Computed values

compound & case & method & remark & activation energy from the adsorbed reactant [eV] \\
\hline
H loss from CH$_{3}$CH* to give CH$_{2}$CH* and H* on the N-terminated (10$\bar{1}$1) facet of epsilon-TaN & - & rev-vdW-DF2 & this method missed its lab check; the barrier may be too low, as DFT didn't follow the whole path & 0.58 \\
reaction Al(acac)I2* → Al(acac)I* + I* on Al-terminated θ-CuAl2(001) & acac: acetylacetonate & rev-vdW-DF2 & this method missed its lab check; an adsorbate has partly split & 0.08 \\